Simulation summary

* Pmmn CuTe(001) on P63/mmc Ta4AlC3(0001): r2SCAN+rVV10 work of separation 1.61 J/m², shortest distance across 2.84 Å, contact potential -0.28 eV